Compound & Method & Remark & Result \\
\hline
TiO2-Bi2O3 glass (molar ratio 95.8:4.2) & r²SCAN & a learned potential made the glass & static k value 34.7 \\
amorphous W50B40Co10 & r²SCAN & a learned potential made the glass & density (d) 14.83 g cm⁻³; average coordination number 11.4; average nearest-neighbor bond length 2.528 Å; energy of formation 0.00782 eV/atom \\
amorphous Si70Al18B12 oxide & r2SCAN with HSE06's shift & a learned potential made the glass & calculated Tauc optical gap 7.22 eV; refractive index at 633 nm 1.468 \\
Se55Ge40Te5 glass & r2SCAN+rVV10 & a learned potential made the glass & density (d) 4.533 g cm⁻³; elastic modulus 21.9 GPa; average coordination number 2.76; average nearest-neighbor bond length 2.429 Å; energy of formation -0.159 eV/atom \\
amorphous Zn67Ga20In7Sn6 oxide & r2SCAN+rVV10 & a learned potential made the glass & density (d) 5.679 g cm⁻³; elastic modulus 101 GPa; mean cationic coordination number ⟨CN⟩ 4.47; average nearest-neighbor bond length 1.989 Å; energy of formation -1.68 eV/atom \\
Si0.72Mg0.28O1.34N0.25 glass & a learned potential & - & mass per unit volume 2.547 g cm⁻³; number density of atoms 76.49 atoms/nm³; mean cationic coordination number 4.18 \\
PbO-TeO2 glass (molar ratio 19:81) & r²SCAN & a learned potential made the glass & static k value 25.7 \\
Ta2O5-PbO glass (molar ratio 65.3:34.7) & r2SCAN with HSE06's shift & a learned potential made the glass & calculated Tauc optical gap 4.38 eV; refractive index at 633 nm 2.170 \\
ZrO2–Bi2O3–TiO2 glass (61 mol% ZrO2, 22 mol% Bi2O3, 17.1 mol% TiO2) & r2SCAN with HSE06's shift & a learned potential made the glass & calculated Tauc optical gap 3.76 eV; refractive index at 633 nm 2.317 \\
Te41Ge33S26 glass & r2SCAN with HSE06's shift & a learned potential made the glass; this method failed a lab check: Tauc gap, between like materials & calculated Tauc optical gap 0.923 eV \\
Ta2O5–Al2O3–Y2O3 glass (45 mol% Ta2O5, 35 mol% Al2O3, 20 mol% Y2O3) & r²SCAN & a learned potential made the glass & ΔE_f -3.178 eV/atom \\
SiO2–B2O3–Al2O3 glass (80.2 mol% SiO2, 11.4 mol% B2O3, 8.4 mol% Al2O3) & r2SCAN with HSE06's shift & a learned potential made the glass & calculated Tauc optical gap 7.49 eV; refractive index at 633 nm 1.462 \\